First-principles data

We ran TASK on r2SCAN+rVV10 geometries on a polar Pca2_1 ZrO2(001) slab between the (110) faces of two tungsten electrodes shorted together (8 cation planes thick, bcc W strained to fit the film, abrupt single-domain model, polarization counted from cubic fluorite, with 1/2 N added for each outermost cation at its top interface, polarized away from the top interface) (remark: not checked against measurements) and found that its out-of-plane E-field in the film (negative if depolarizing) is 2.3 MV/cm.
When the band of the skeletal bend at CH bonded to two C, Ir and Pt (mixed with the skeletal bend at CH bonded to two C and Pt; the lower in wavenumber of 2 such; one mode per cell) at the reacting site after the step Pt(MeCp)Me3 → C9H15Pt* + H* (Pt(MeCp)Me3 dissociates at a C-H bond of the ring's methyl) on bare (111)-oriented Ir (1.0 nm² per periodic cell) is calculated with rev-vdW-DF2 (remark: not checked against measurements; the product may have lower forms), the IR band intensity per simulation cell (electric field along the surface normal) is 0.0 km/mol.
We ran LAK with a full core hole on r2SCAN geometries on an O atom (neighbours In at 2.09 Å (which has 6 O), In at 2.19 Å (6 O), In at 2.20 Å (6 O), In at 2.30 Å (5 O); 2.88 Å from the defect) at an O vacancy (charge +2; the missing O was bonded to 4 In; nearest metals In at 1.8 Å, In at 2.3 Å, In at 2.5 Å, In at 2.8 Å and Ga at 3.5 Å) in amorphous In-Ga oxide (In:Ga = 2:1) (remark: such values missed their lab check; a learned potential made the glass; includes a lasting rearrangement of the glass) and found that its ΔE_onset (O K-edge XAS, relative to the same atom without the defect) is 0.03 eV and its O K-edge XANES centroid shift (same atom, with defect minus without) is -0.13 eV.
We ran hybrid DFT (HSE06) on a complex of substitutional N on the O site and substitutional F on the O site in cubic yttrium(III) oxide (charge +1, spin 1/2, about C1 symmetry, nucleus: Y with 5 O at 2.21 to 2.32 Å and 1 N at 2.48 Å, 2.48 Å from the atom with the most spin) (remark: the isotropic part lacks core polarization) and found that its isotropic HFCC of ⁸⁹Y is -20.1 MHz and its anisotropic ⁸⁹Y hyperfine parameter b (A∥ = a + 2b) is -6.72 MHz.
When a complex of an interstitial H atom and substitutional Ca on the Zr site in baddeleyite (zirconium oxide) (charge 0, spin 1/2, about C1 symmetry, nucleus: Zr with 7 O at 2.09 to 2.17 Å, 2.09 Å from the atom with the most spin) is calculated with hybrid DFT (HSE06) (remark: this charge is never the stable one), the ⁹¹Zr nuclear quadrupole coupling constant (NQCC) is -37.4 MHz, the EFG asymmetry parameter η is 0.26, the net spin within the atom's Voronoi cell is -0.021 electrons, the site-projected net spin of s character (PAW sphere) is -0.003 electrons, the local p-channel spin population (PAW-sphere projection) is -0.001 electrons and the atomic d spin population ρ_d (PAW sphere) is -0.016 electrons.
When the balanced reaction 5 Ti(CH3)Cl3 + 18 SiH4 → Ti5Si3 + 15 SiH3Cl + 11 H2 + 5 CH4 (solid Ti5Si3, all other species gaseous) is calculated with r2SCAN+rVV10//rev-vdW-DF2 (remark: this method missed its lab check, putting depositions too far uphill), the E_elec(products) − E_elec(reactants) is -3.26 eV, the ΔG at 200 °C with each gas at 1 bar is -6.87 eV, the ΔG at 300 °C with each gas at 1 bar is -7.65 eV and the ΔG at 400 °C with each gas at 1 bar is -8.47 eV.
We ran r2SCAN on HSE06 geometries on substitutional Cr on the Zn site in wurtzite zinc(II) oxide (space group No. 186) (charge +1, spin 3/2, about Cs symmetry, nucleus: O with 1 Cr at 1.88 Å and 3 Zn at 2.03 to 2.05 Å, 1.88 Å from the atom with the most spin) (remark: in a test radical the isotropic part was over 25% off the all-electron value) and found that its isotropic hyperfine interaction with the oxygen-17 nucleus is -1.33 MHz and its anisotropic part b of the ¹⁷O hyperfine interaction (A∥ = a_iso + 2b) is 2.92 MHz.
When the reaction of HF with InCl2(H2O)–NHIn(OH)2(H2O) (model compound for InN) that cleaves the In–N linkage in aqueous solution (3 additional explicit water molecules, 1 M etchant, pathway in which the metal first binds the incoming group) is calculated with ωB97M-V/SMD//B3LYP-D4 (remark: this method missed its lab check; the metal has fewer neighbors than in many solids, so may react far more easily than its film; the metal may hold too few waters; ωB97M-V's barriers on metals are below measured ones; forms with a further bridge, which can be much lower, were left out), the gas-phase electronic contribution to the activation free energy at 25 °C is 82.8 kJ/mol, the continuum solvation contribution to the Gibbs energy of activation at 25 °C is -8.4 kJ/mol, the ΔZPE term of the free-energy barrier ΔG‡ at 25 °C is -11.6 kJ/mol, the thermal enthalpy component of the free energy barrier at 25 °C is 3.7 kJ/mol and the -TΔS term in the Gibbs free energy barrier at 25 °C is -9.6 kJ/mol.
We ran DFT (PBEsol) on Ta diffusion along the coincidence interface of Mo(001) with TiN(001) (domain-matched at 8:9 surface unit cells, 45° twist, TiN carrying strains of -0.7% and -0.7%) (remark: the same calculation in r2SCAN missed its lab check; an idealized interface) and found that its diffusion barrier of the Ta_MoV_Mo pair along [010] is 1.95 eV and its diffusion barrier of the Ta_MoV_Mo pair along [-100] is 1.95 eV.
We ran optB88-vdW//rev-vdW-DF2 on the reaction Ni(tmeda)Cl2* → NiCl2* + tmeda* on Al-terminated NiAl(100) (tmeda: tetramethylethylenediamine) (remark: the same calculation in rev-vdW-DF2 missed its lab check; the barrier may be far too high, as the path may not begin at the reactant's lowest pose; it probably has a faster way to split; only an estimate, as no saddle converged) and found that its activation energy from the adsorbed reactant is 1.12 eV and its E_TS relative to the gas-phase reactant is -4.20 eV.
We ran harmonic transition-state theory on r2SCAN+rVV10//rev-vdW-DF2 on the reaction Al(N(CH3)2)(Cp)* → Al(N(CH3)2)* + (Cp)* on Al/Cu-terminated η2-CuAl(001) (axes b < c < a) (remark: the same calculation in rev-vdW-DF2 missed its lab check on barriers) and found that its log10 k_f(200 °C) in s⁻¹ is 6.7, its log10 k_f(300 °C) in s⁻¹ is 7.7, its log10 k_f(400 °C) in s⁻¹ is 8.4 and its log10 of the reverse rate coefficient in s⁻¹ per surface site at 300 °C, for unit coverages of the reacting species is 6.6.
When Si–O bond hydrolysis of Si(OH)3-OH in water (associative pathway in pure water, 6 extra explicit H2O) is calculated with r2SCAN-D4/SMD//B3LYP-D4 (remark: this method missed its lab check; in ωB97M-V/SMD it lies below a neighboring minimum, so is no barrier from that side), the first transition-state free energy with respect to infinitely separated reactants (silicon–oxygen bond formation and hydrogen transfer, 25 °C) is 57.2 kJ/mol.
We ran TASK on r2SCAN geometries on Mn-substituted Si (Fd-3m, dopant site fraction 3.12%, dopant density 1.5×10²¹ cm⁻³) (non-SOC calculation, ordered array of neutral impurities, host at its undoped r2SCAN lattice constants) (remark: not checked against measurements; its carriers are neither clearly free nor bound; the valence band edge is ill-defined) and found that its theoretical average position of the spin-majority impurity-derived gap band with respect to the valence band top is 0.38 eV, its theoretical offset from the valence band maximum to the bottom of the majority-spin in-gap dopant band is 0.04 eV, its theoretical in-gap IB maximum, E_max − E_v (majority spin) is 0.89 eV, its majority-spin in-gap impurity band (IB) filling factor is 11 %, its projection of the spin-up (majority) in-gap impurity band onto the Mn atom is 26 % and its weight on the first coordination shell of Mn of the majority-spin impurity band (IB) within the bandgap is 30 %.
We ran hybrid DFT (HSE06) on interstitial Pt in CuAu-ordered GaAlAs2 (space group P-4m2) (an ordered alloy) (remark: a lower state may be missing; a further charge may be stable; this method missed its lab check) and found that its most positive stable charge state is 1 e and its lowest stable charge state is 0.00 e.
We ran r2SCAN+rVV10 with HSE06 band edges on substitutional Re on the Sb site in BiSbTe3 (space group No. 10) (ordered phase of the alloy, optimal growth conditions for incorporation, chemical potentials of -0.07 eV (Re) and 0 eV (Sb) relative to their elemental references) (remark: an unsure finite-size correction; the defect may not keep this charge in a larger cell; not checked against measurements) and found that its ΔE_f(q = +3) with the Fermi energy at the VBM is 2.11 eV and its ΔE_f(q = +2) with the Fermi energy at the VBM is 1.87 eV.
We ran HSE06 on r2SCAN+rVV10 geometries on a bilayer of GaSe-type In2SSe (S-In-In-Se from the bottom) in AbbA BccB stacking (anion positions in capital letters, lowest atomic plane first) (remark: not checked against measurements) and found that its E_VBM − E_vac (top-side vacuum, k at 0.19 of Γ→K) is -6.221 eV, its layer-projected weight of the valence band maximum (VBM) on layer 1 from the bottom is 62 %, its layer-projected weight of the valence band maximum (VBM) on layer 2 from the bottom is 38 %, its CBM energy at the Γ point referenced to the top-surface vacuum level is -4.186 eV, its layer 1 contribution to the CBM (layers counted from the bottom) is 33 % and its layer 2 contribution to the CBM (layers counted from the bottom) is 67 %.